DFT results

r2SCAN+rVV10 predicts that a free-standing (100) slab of polar orthorhombic (Pca21) Hf0.5Zr0.5O2 with 6 cation layers ([001] polar axis, Hf and Zr on alternating atomic planes, HF adsorbed on both surfaces at 1 per 26 Å² each) (remark: not checked against measurements; the bare film is only metastable) has a ΔE per adsorbed HF with respect to the clean film (negative when adsorption is favored) of -2.566 eV.